First-principles data

Crystal & Symmetry & Functional & Remark & Energy of formation [eV per atom] \\
\hline
orthorhombic Ge2 Pd1 Pt1 & #26 & DFT (r2SCAN) & - & -0.46 \\
tetragonal Ge1 O8 Zr3 & #115 & DFT (r2SCAN) & doubtful: it includes the strain energy of another functional's geometry & -3.12 \\
tetragonal Cd1 Hf2 & #139 & DFT-PBE & doubtful: it includes the strain energy of another functional's geometry & -0.07 \\
tetragonal I6 Li1 Na2 Sb1 & #83 & DFT-PBEsol & - & -0.97 \\